DFT results

Compound & Symmetry & Case & Method & Remark & Result \\
\hline
rutile TiO2 & - & (110) film at -3% biaxial strain, space group Imma, the ideal rutile cell's axes a ≤ b & PBEsol on r2SCAN+rVV10 geometries & not checked against measurements; functionals give different space groups & site-averaged aa component of the Ti Born effective charge tensor 5.90 e; ⟨Z*_bb⟩ of Ti 5.90 e; average Born effective charge of Ti along the c axis 7.30 e; site-averaged aa component of the O Born effective charge tensor -2.95 e; ⟨Z*_bb⟩ of O -2.95 e; average Born effective charge of O along the c axis -3.65 e \\
N loss from TaNBr2* to give TaBr2* and N* on N-terminated ε-TaN(10-11) & - & - & harmonic transition-state theory on r2SCAN+rVV10//rev-vdW-DF2 & the same calculation in rev-vdW-DF2 missed its lab check on barriers; the saddle has no imaginary mode on a rigid slab & log10(k_1/s⁻¹), forward step, T = 200 °C -6.1; log10(k_1/s⁻¹), forward step, T = 300 °C -2.7; log10(k_1/s⁻¹), forward step, T = 400 °C -0.4; log₁₀(k_−1/s⁻¹), reverse step, per site with θ = 1 for each reacting adsorbate, T = 300 °C 8.5 \\
bare Mo(110) surface & - & reaction Mo(CO)6 → Mo(CO)5* + CO* at a full inhibitor layer of butylamine (bound by BuNH2 → C4H10N* + ½ H2; 5.9 per nm²), 1.54 nm² supercell, gas pressure 10 Pa & transition-state theory on rev-vdW-DF2//r2SCAN+rVV10 & not checked against measurements; from a constrained structure, not a true saddle; the final products' energy is unknown; the inhibitors move aside, over an unknown barrier; the top may be a constrained point on the way into the layer; with estimated vibrations & log10 of the net rate per site in s⁻¹ at 150 °C, ignoring competing reactions -42.9; log10 of the net rate per site in s⁻¹ at 250 °C, ignoring competing reactions -35.3; log10 of the net rate per site in s⁻¹ at 350 °C, ignoring competing reactions -30.1 \\
fcc La & Fm-3m & r2SCAN structure & LAK & the structure isn't fully relaxed; the lattice has imaginary phonons at 295 K in one or more functionals & ballistic-limit conductance per cross-sectional area, current crossing the (001) plane 0.913 ×10¹⁵ S/m²; ballistic-limit conductance per cross-sectional area, current crossing the (110) plane 0.903 ×10¹⁵ S/m²; ballistic-limit conductance per cross-sectional area, current crossing the (111) plane 0.924 ×10¹⁵ S/m² \\
YAG (Y3Al5O12) & Ia-3d & W on Y's site & G0W0@r2SCAN + r2SCAN relaxation energies & spin-orbit coupling matters here, and is left out; less sure for a partly filled d or f shell; the carriers may be the host's own; a charge may not be stable; the host's gap may be too narrow; not converged with the cell's size; not checked against measurements & acceptor ionization energy (0/1-) 6.67 eV \\
Al_6/4H-SiC(0001) with each topmost Si atom capped by one H & - & best structure from the search, no reaction with the substrate & rev-vdW-DF2 & the same calculation in r2SCAN+rVV10 missed its lab check; a larger cell may hold a lower, longer shape & binding energy per atom relative to isolated adatoms (positive = bound) 1.61 eV; ΔE per atom relative to bulk metal 1.34 eV; mean adsorption energy per atom relative to free atoms (positive = exothermic) 2.01 eV; energy to split into supported clusters of 4 and 2 atoms 3.24 eV; energy to split into supported clusters of 3 and 3 atoms 3.83 eV \\
bare W(110) surface & - & (cyclopentadienyl)tris(dimethylamido)hafnium adsorbed on a full inhibitor layer of methanesulfonic acid (bound by MeSO3H → CH3SO3* + ½ H2; 6.1 per nm²), slab cell with a surface area of 1.48 nm² & transition-state theory on optB88-vdW//r2SCAN+rVV10 & not checked against measurements; with estimated vibrations & Arrhenius activation energy E_a,des for desorption of the intact molecule, T = 250 °C 0.90 eV; log10 of the molecular desorption rate constant in s⁻¹ at 150 °C 8.3; log10 of the molecular desorption rate constant in s⁻¹ at 250 °C 10.4; log10 of the molecular desorption rate constant in s⁻¹ at 350 °C 11.8 \\
Si2N2O & Cmc21 & vacancy of Si, charge -1, spin 1/2, about C1 symmetry, nucleus: O with 2 Si at 1.63 Å, 2.59 Å from the atom with the most spin & HSE06 & this charge is never the stable one & l = 1 component of the spin population in the atom's PAW sphere 0.038 electrons \\
wurtzite AlN alloyed with La at 33.3% of the cation sites & - & (0001) film, in-plane biaxial strain +3%, a single quasi-random Al32La16N48 configuration & PBEsol & the same calculation in r2SCAN+rVV10 missed its lab check & optical dielectric constant normal to the c-axis 6.65; high-frequency relative permittivity ε_∞ along c 6.59 \\
am-Ga2O3 & - & O atom (bonded to 3 Ga at 1.87 to 2.15 Å), quenched sample no. 2, free of defects & HSE06 on r2SCAN geometries & such values missed their lab check; a learned potential made the glass & C_Q(¹⁷O) 5.16 MHz \\
hexafluorobutadiene adsorbed on bare Si(100), with buckled dimers (p(2×2)) & - & coverage 0.85 per nm², intact & r2SCAN+rVV10 & - & deformation energy of the substrate 1.47 eV; molecular deformation energy on adsorption 7.22 eV; ΔE_int of the deformed adsorbate and slab -12.12 eV; non-local van der Waals contribution to the adsorption energy -0.42 eV \\
gas-phase reaction MoCl5 + Si(OH)(OSiH3)3 → Mo(OH)Cl4 + SiCl(OSiH3)3 & - & second reactant: a molecular model of a lone silanol; surface modeled: silica & CCSD(T)//ωB97X-D3(BJ) & not checked against measurements & enthalpy change from reactants to products at 298 K 11.0 kJ mol⁻¹ \\